Calculated properties

| Formula | System | Theory | Mean qB(Hf) [e] | Mean qB(Zr) [e] | Mean qB(O) [e] |
|---|---|---|---|---|---|
| non-polar orthorhombic (Pbcn) Hf0.5Zr0.5O2 | clamped to the polar phase's (101) plane at +3% biaxial strain, in its own lowest orientation, one quasi-random Hf16Zr16O64 cell | r2SCAN+rVV10 | 2.74 | 2.71 | -1.36 |